DFT results

According to DFT (r2SCAN), In4P3As (space group Cm, no. 8) has a formation energy of -0.37 eV/atom.
According to WC, manganese incorporated on the tin sublattice in NbSnS2 (space group P6_3/mmc, no. 194) (1 in 8) (remark: doubtful: it includes the strain energy of another functional's geometry) has a substitution energy of 1.12 eV.
According to DFT (PBEsol), a (11-20)-oriented BeGeAs2 surface (space group P3m1, no. 156) (3.8 Å film) has a mean distance to the nearest neighbour of 2.229 Å, a distance between the film's outermost nuclei of 2.360 Å and a shortest distance between two atoms of 2.176 Å.
According to hybrid DFT (HSE06), fluorine incorporated on the oxygen sublattice (site 3 of 8) in Hf2TiVO8 (space group Pm, no. 6) (1 in 16) has a theoretical gap between filled and empty levels of 1.550 eV, a net spin moment of the cell of 3 μB and a largest spin moment on one atom of 1.341 μB.
According to DFT (PBE), NiPdGeSi (space group Pm, no. 6) has a density of states within about 0.4 eV of the Fermi level of 0.297 states/eV per atom.
According to DFT-LDA, a two-dimensional structure of H4CdZnO4 (space group P2/m, no. 10) (1 layer) has an electron affinity of 2.10 eV.
According to DFT (PBE), Li2AgAlN2 (space group Pmn2_1, no. 31) has a lattice constant a of 3.218 Å, a lattice constant b of 8.269 Å and a lattice constant c of 4.843 Å.
According to DFT (r2SCAN), cobalt incorporated on the manganese sublattice in Hf2Mn (space group Fd-3m, no. 227) (1 in 8) (remark: doubtful: it includes the strain energy of another functional's geometry) has a substitution energy of -0.77 eV.
According to HSE06@PBE, a (001)-oriented wolframite-type zinc tungsten oxide surface (7.5 Å film) has an ionization energy of 8.80 eV.
At the DFT (PBEsol) level, the (010) surface of GaPN2O (space group Cm) (17.6 Å film) shows a surface energy of 2.15 J/m2.
At the DFT (r2SCAN) level, a two-dimensional structure of NbSSe (space group P6_3mc, no. 186) (2 layers) (remark: doubtful: it includes the strain energy of another functional's geometry) shows a cleavage energy of 0.02 J/m2.
According to DFT-LDA, the (010) surface of Ga3PAs2 (space group Imm2) (6.0 Å film) (remark: doubtful: it includes the strain energy of another functional's geometry) has a surface energy of 0.87 J/m2.
According to DFT (r2SCAN), a neutral vacant oxygen site (3-fold site) in baddeleyite-type hafnium(IV) oxide (24-atom cell, Hf-rich) (remark: doubtful: it includes the strain energy of another functional's geometry) has a formation energy of 1.21 eV.
According to DFT (PBE), the (11-20) surface of InScO3 (space group R3c) (10.9 Å film) has a mean distance to the nearest neighbour of 2.063 Å, a distance between the film's outermost nuclei of 10.16 Å and a shortest distance between two atoms of 1.918 Å.
At the r²SCAN+rVV10 level, a two-dimensional structure of ZrTiSnSe6 (space group Cm, no. 8) (2 layers) (remark: doubtful) shows an electron affinity of 5.58 eV.
According to PET-OMat-S (machine-learned potential), the (001) surface of Zr2TiC3 (space group Immm) (14.6 Å film) has a surface energy of 2.84 J/m2.
At the DFT (PBEsol) level, thallium incorporated on the cadmium sublattice in pyrochlore cadmium pyrotantalate (1 in 8) shows a substitution energy of 1.01 eV.
At the PBEsol+D3 level, AlGaAs2 (space group Cm, no. 8) shows an energy of mixing from GaAs and AlAs in the P63mc structure of 3.017 meV/atom.
At the DFT (PBEsol) level, a (11-20) film of CdZnS2 (about 8 Å thick (on the ordered crystal's own axes), with Te for the outermost S) shows an electron affinity of 3.67 eV.
According to HSE06@PBE, a sheet of CdGeBr6 (space group R3) (3 layers) (remark: doubtful) has an electron affinity of 5.24 eV.
According to DFT (PBEsol), a (001)-oriented SbTe2I surface (space group Pmma, no. 51) (11.3 Å film) has a surface energy of 0.17 J/m2.
According to DFT (r2SCAN), a (0001)-oriented elemental gallium surface (space group R-3m, no. 166) (18.4 Å film) has a mean distance to the nearest neighbour of 2.584 Å, a distance between the film's outermost nuclei of 16.55 Å and a shortest distance between two atoms of 2.427 Å.
At the DFT (PBEsol) level, a (100)-oriented Cr3Fe4 surface (space group C2/m, no. 12) (8.3 Å film) (remark: doubtful) shows a net magnetic moment of 1.46 μB/atom.
According to HSE06@PBE, a two-dimensional structure of InGaS2 (space group R3m, no. 160) (3 layers) (remark: doubtful) has an electron affinity of 4.79 eV.